Calculated properties

r2SCAN+rVV10 gives Ni₅Si₂ [Cccm] a DOS near EF (about ±0.4 eV) of 0.567 states/eV per atom.
r2SCAN meta-GGA predicts that a Co₂GaIr(110) slab [F4̄3m] (8.2 Å thick film) has an average distance from each atom to its closest neighbor of 2.489 Å, a height difference between the highest and lowest nuclei in the film of 6.599 Å and a shortest interatomic distance d_min of 2.447 Å.
DFT (PBEsol) gives lead at the vanadium position in scheelite-type scandium vanadate (1 out of 4) a total spin moment per cell of 0.993 μB and a largest local spin magnetic moment μ_spin of 0.103 μB.
vdW-DF2 predicts that a neutral Ga vacancy (site 6 of 6) in Ga3AlP4 [P3m1] (48-atom cell, from the pure elements) (remark: doubtful: it includes the strain energy of another functional's geometry) has a formation energy of 3.48 eV.
vdW-DF-C09 gives a C₄Ta₂Ti₃(001) slab [C2/m] (13.0 Å thick film) a calculated band gap of 0.00 eV.
PET-OMat-S (machine-learned potential) gives neutral antisite calcium on the silver sublattice in Ag₂Ca₃Zn₇ [C2/m] (36-site supercell, all Δμ = 0 relative to the elemental phases) a formation energy of 0.66 eV.
r2SCAN meta-GGA predicts that Ba substituting for K in KIBr6 [C2/m] (1 in 4) (remark: doubtful: it includes the strain energy of another functional's geometry) has a substitutional energy of -2.48 eV.
r2SCAN meta-GGA gives neutral antisite vanadium on the zinc sublattice in Mn₂VZn [P4/mmm] (32-site supercell, all Δμ = 0 relative to the elemental phases) (remark: doubtful) a formation energy of -0.05 eV.
r2SCAN meta-GGA predicts that ordered Hf₀.₆₂₅Ti₀.₃₇₅C [C2/m] has a heat of formation of -0.58 eV atom⁻¹.
DFT (PBEsol) gives a B₄DyMo(010) slab [Pbam] (5.8 Å thick film) a magnetization M of 0.82 μ_B/atom.
r2SCAN meta-GGA gives gallium at the germanium position in Ge₂O₈SiSn [P2/m] (1 out of 8) a unit cell dimension a of 4.425 Å, a unit-cell edge length b of 2.915 Å, a unit-cell parameter c of 8.970 Å, an average of the 6 shortest interatomic distances from the doping site of 1.959 Å and an atomic volume change ΔΩ/Ω0 of 0.703 %.
r2SCAN+SOC predicts that an Al₂SiTe(110) slab [I4̄2d] (18.9 Å thick film) has an electron affinity χ of 4.30 eV.
r2SCAN meta-GGA predicts that antimony at the tungsten position (site 2 of 2) in MoSe₈VW₂ [Pmm2] (1 out of 4) has a DOS near EF (about ±0.4 eV) of 0.433 states/eV per atom.
HSE06 hybrid DFT gives an AlAs₃Ga₂(100) slab [C2] (18.0 Å thick film) a calculated lowest direct band-gap energy E_dir of 1.545 eV.
r2SCAN meta-GGA predicts that bromine at the sulfur position (site 2 of 3) in CuS₇SiY₃ [P6₃] (1 out of 14) has a unit cell dimension a of 9.993 Å, a unit-cell parameter c of 5.670 Å, a mean separation between the doped site and its nearest neighbour (NN) of 2.441 Å and an atomic volume change ΔΩ/Ω0 of 1.381 %.
rVV10 predicts that RhPoBr [C2/m] (remark: doubtful: the gap is so narrow that the bands may be inverted) has a conduction-band effective mass of 0.31 mₑ.
r2SCAN meta-GGA gives GeTiV [P4/nmm] a unit cell dimension a of 3.572 Å, a unit-cell parameter c of 7.034 Å, a D_calc of 6.343 g/cm3, an average distance from each atom to its closest neighbor of 2.573 Å and a shortest interatomic distance d_min of 2.526 Å.
DFT (PBEsol) predicts that IrNi₁₆Rh₃W₄ [P4̄3m] has an atomic volume of 11.5 A^3/atom.
HSE06 hybrid DFT predicts that Pt₂S₂SeTe [P2/m] has a DOS near EF (about ±0.4 eV) of 0.087 states/eV per atom.
DFT (PBEsol) predicts that strontium at the barium position in Al₄Au₄Ba₃ [I4̄2m] (1 out of 9) has a unit cell dimension a of 8.114 Å, a unit-cell parameter c of 8.123 Å, an average of the 8 shortest interatomic distances from the doping site of 3.301 Å and an atomic volume change ΔΩ/Ω0 of -0.611 %.
r2SCAN meta-GGA predicts that an AlNb₃Ru₄(110) slab [P4/mmm] (4.3 Å thick film) has a work function φ of 4.51 eV.
HSE06 hybrid DFT gives a neutral tin vacancy defect (site 1 of 2) in CdPbSn₂Te₄ [P2/m] (32 atoms per supercell) a calculated HOMO-LUMO energy gap ΔEHL of 0.000 eV.
DFT-LDA predicts that Hg₃Se₂Te [Pm] (remark: doubtful: it includes the strain energy of another functional's geometry) has a heat of formation of -0.17 eV atom⁻¹.
r2SCAN meta-GGA gives a MgScY₂(110) slab [P4mm] (9.9 Å thick film) a work function φ of 3.14 eV.